First-principles data

HfLaNS2 (Pnma) by HSE06 => theoretical E_g 1.56 eV
AgLaO2 (R-3m) by DD-r²SCANH with spin-orbit coupling => theoretical E_g 4.91 eV
ordered GaSe0.5S0.5 (Pnma) by r²SCAN+D4 => theoretical E_g 1.73 eV
PbCaPoTe (P4/mmm) by HSE06 => theoretical E_g 0.97 eV
Ag2Pt4Mg4Ge5 (I-4) by PBEsol => theoretical E_g 0.00 eV
ordered CsSnBr0.5Cl2.5 (P21/c) by DD-RSH-CAM with spin-orbit coupling => theoretical E_g 4.26 eV
Hf5GaSn3 (P63/mcm) by r2SCAN => theoretical E_g 0.00 eV
Ti2CP (P63/mmc) by r2SCAN => theoretical E_g 0.00 eV